Formula & Space group & System & Functional & Remark & Result \\
\hline
Cd4SnTe5 & I4/mmm & - & PET-OMat-S (machine-learned potential) & without LO-TO splitting & highest phonon wavenumber at q = 0 (without LO–TO splitting) 110 cm^-1 \\
Pd5Pt & P4/mmm, tetragonal & with the lattice vectors of Pd5Ni & HSE06 & - & calculated band gap E_g 0.00 eV \\
CdHg3O6Zn2 & P1, triclinic & - & PBEsol & - & Hill shear modulus 12.35 GPa; Hill-averaged Young's modulus 35.63 GPa; maximum zone-centre vibrational frequency of the computational cell 501.6 cm^-1; ZnCd2O3–ZnHg2O3 mixing energy (Cc endmembers as reference) 3.131 meV atom⁻¹; ν_VRH 0.442; aggregate compressional wave velocity V_P 3.700 km s⁻¹ \\
ordered AlP0.2As0.4Sb0.4 & R3m, rhombohedral & - & r2SCAN & without LO-TO splitting & highest phonon wavenumber at q = 0 (without LO–TO splitting) 430 cm^-1 \\
As3Ga3InN & Pm, monoclinic & +3% biaxial (010) strain at constant perpendicular cell length & r2SCAN & - & average nearest-neighbor distance 2.283 Å; shortest As nearest-neighbour distance 2.443 Å; longest As–X distance (X = first-shell neighbor) 2.741 Å \\
OScSe & Cmce, orthorhombic & - & HSE06 & doubtful & calculated band gap E_g 0.40 eV \\
Rb3TeH & Pm-3m & - & PET-OMat-S+D3(BJ) (machine-learned potential) & - & E_f -0.72 eV per atom \\
In2SSb & P4/mmm, tetragonal & - & HISS & - & volume 24.8 Å³ per atom \\
CdI6Sr2 & P-31m, trigonal & under an applied pressure of 1.5 GPa & PET-OMat-S+D3(BJ) (machine-learned potential) & - & volume 38.4 Å³ per atom \\
ordered BaZn2Al0.5Ga0.5Ge & Amm2, orthorhombic & with the lattice vectors of Ba2Zn4AlGaSn2 & BEEF-vdW & - & near-Fermi-level density of states (DOS, window half-width ≈ 0.2 eV) 0.380 states/eV per atom \\
Ba2LuO6V & Fm-3m, cubic & - & PBEsol & - & ε_∞ (isotropic average) 6.372; mean phonon thermal conductivity κ_ph at a temperature of 300 K 4.497 W/(m K); lattice thermal conductivity (κ_xx + κ_yy + κ_zz)/3 at 300 K with one isotope per element 4.503 W/(m K); zero-frequency electronic refractive index (directional average) 2.524; linear birefringence (e-ray index minus o-ray index) 0.000 \\
MoPt3 & Pmmm, orthorhombic & - & r2SCAN+rVV10 & - & volume 15.0 Å³ per atom \\